We ran PBEsol on a single chlorine atom on the (0001) face of hafnium and found that its shortest distance to an Hf atom at the transition state of the lowest-barrier hop is 2.54 Å, its saddle-point height over the outermost atom of the clean surface, lowest-energy hopping path is 1.89 Å and its absolute value of the Hirshfeld-projected spin moment on the adatom, easiest-hop TS is 0.00 μ_B.